Computed values

In on Ga's site next to S on O's site in beta-Ga2O3 (C2/m) (charge +1, spin 1/2, on the O site with 3 Ga at a mean 1.91 Å and the Ga site with 6 O at a mean 2.00 Å, about C1 symmetry, nucleus: Ga with 3 O at 1.81 to 1.83 Å and 1 S at 2.23 Å, 2.23 Å from the atom with the most spin) was studied in r²SCAN on HSE06 geometries (remark: this charge is never the stable one), where its ⁶⁹Ga quadrupole coupling constant equals 28.9 MHz and its ∫(ρ↑ − ρ↓) dV over the atom's Voronoi cell equals -0.001 electrons.

Within PBEsol on HSE06 geometries, the Cd_Ga–Ge_Ga pair in wurtzite gallium nitride (P63mc, #186) (charge +1, spin 1/2, about C1 symmetry, nucleus: Ga with 4 N at 1.93 to 1.97 Å, 5.16 Å from the atom with the most spin) is found to have a ⁶⁹Ga quadrupole coupling constant of 4.37 MHz and a ∫(ρ↑ − ρ↓) dV over the atom's Voronoi cell of 0.003 electrons.